Simulation summary

crystal, space group, case, method, remark, result
monoclinic Pr2(HPO3)3·H2O, P21/c, "Cl-on-O substitution, at (0.34, 0.12, 0.8) on a 4e lattice site", DD-RSH-CAM, 4f levels left out, (-/+) charge transition level above the VBM 6.55 eV; (-/+) charge transition level below the CBM 3.26 eV
LTT La2NiO4 (112), -, "terminated by O over half a plane of O, 2 Ni, 2 O and LaO, from the bulk band edges", r2SCAN+U, -, conduction band minimum below the vacuum level 1.92 eV
Mg3HgO4, Cmmm, "Al on Mg's site, site 2a at 0 0 0, in equilibrium with the phases into which the crystal would decompose", r2SCAN with HSE06 band edges, -, formation energy (E_F = E_g/2) 0.03 eV
CaMgPb, Pnma, "(101) surface, ending in Pb over Ca", r2SCAN meta-GGA, -, vacuum work function 3.07 eV
orthorhombic Sr2ScGaO5, -, "Sr-site vacancy, at the defect's most favorable μ limit", r2SCAN with HSE06 band edges, further charges may be stable, formation energy (E_F = E_g/2) 0.90 eV
MAB phase manganese aluminium boride (010), -, "terminated by Mn over B and, on the other side, terminated by Al over Mn", r2SCAN meta-GGA, -, average surface energy 1.92 J/m^2; directionally averaged mean tensile surface stress f 1.2 N/m
triclinic C26H22Bi2Br6S4 (01-1), P-1, "terminated by H over H and Br, from the bulk band edges", r2SCAN+rVV10, -, ionisation energy 5.26 eV
BaZnO2, Cmcm, "(010) surface, ending in O over Ba", r2SCAN meta-GGA, -, E_SS − E_V (filled surface states) 0.47 eV; directionally averaged tensile surface stress -0.3 N/m
orthorhombic Sc5As4Se (011), Immm, "terminated by Se over Sc and, on the other side, terminated by Sc over As, Sc, As, Sc, As, Sc and As", r2SCAN meta-GGA, -, average surface energy 1.08 J/m^2; directionally averaged mean tensile surface stress f 0.8 N/m
tetragonal Cd2GeSiAs4, I-4, P-on-Si substitution, DD-RSH-CAM, -, (0/+) charge transition level above the VBM 1.09 eV; (0/+) charge transition level below the CBM 0.00 eV
orthorhombic Mg2GaSbN4, Pmn21, Si-on-Sb substitution, r2SCAN with HSE06 band edges, further charges may be stable, "ZPL of the conduction-band-to-defect transition (initial charge state 0) 1.49 eV; relaxation energy for electron capture in charge state 0 0.54 eV; mean phonon energy E_ph for capture of an electron by the 0 charge state 68 meV; Huang–Rhys factor S (lower bound, electron capture, q = 0) 8.0; configuration-coordinate crossing-point barrier for electron capture by the 0 charge state 0.42 eV; PL band maximum ħω_max for radiative capture of a CBM electron in charge state 0 0.95 eV"
TaNbSe4, C2/m, -, r2SCAN+rVV10, -, exfoliation energy 24.8 meV Å⁻²; E_exf per atom 87 meV atom⁻¹; monolayer density of states at the Fermi level 0.64 per eV per atom; Φ_monolayer 4.93 eV; overall nucleus-to-nucleus thickness of the 2D sheet 3.28 Å
orthorhombic Ca2PdZn2 (101), Immm, "terminated by 2 Zn over Ca and, on the other side, terminated by Ca over Pd", r2SCAN meta-GGA, -, average surface energy 1.00 J/m^2; directionally averaged mean tensile surface stress f 0.2 N/m
monoclinic Bi2TeO6, P21/c, "Cl-on-O substitution, position 4e, fractional coordinates 0.26, 0.78, 0.1, with the crystal's decomposition phases as atomic reservoirs", r2SCAN with HSE06 band edges, -, formation energy (E_F = E_g/2) 2.37 eV
monoclinic CaMgGe2O6, C2/c, "Mn-on-Mg substitution, at the defect's most favorable μ limit", r2SCAN with HSE06 band edges, -, "defect formation energy ΔH_D,q (q = +2, E_F = E_V) -4.71 eV; defect formation energy ΔH_D,q (q = +1, E_F = E_V) -2.90 eV; defect formation energy ΔH_D,q (q = 0, E_F = E_V) -0.03 eV"
orthorhombic ScGa (010), Cmcm, terminated by Sc over Ga, r2SCAN meta-GGA, -, surface energy 0.98 J/m^2